Computed values

formula & space group & theory & hole effective mass m$_{h}$* harmonically averaged over directions [mₑ] \\
\hline
Cs$_{2}$Ga$_{2}$Bi$_{2}$O & No. 12 & r²SCAN+rVV10 & 0.816 \\
LuHfTaO$_{6}$ & No. 102 & r²SCAN+D3(BJ)-ATM & 3.107 \\